Simulation summary

Cd2Zn3S4Se (Cm), neutral S vacancy (site 1 of 4), 30-atom cell
functional: DFT-PBE
mean outward displacement of first-shell atoms from the defect site: -0.027 Å
maximum atomic displacement in the host lattice: 0.926 Å

monoclinic N4Nb3Ta (Cm), point defect V_Nb^0 (site 2 of 3), periodic cell with 24 atoms
functional: DFT-r2SCAN
mean outward displacement of first-shell atoms from the defect site: 0.134 Å
maximum atomic displacement in the host lattice: 0.157 Å

hexagonal Co6MoTi (P-6m2), point defect Ti_Co^0 (site 2 of 2), periodic cell with 24 atoms
functional: DFT-PBE
mean outward displacement of first-shell atoms from the defect site: 0.048 Å
maximum atomic displacement in the host lattice: 0.139 Å

trigonal Ga4Se3Te (P3m1), point defect V_Se^0 (site 2 of 3), periodic cell with 32 atoms
functional: PBE+D3(BJ)
mean outward displacement of first-shell atoms from the defect site: -0.181 Å
maximum atomic displacement in the host lattice: 0.182 Å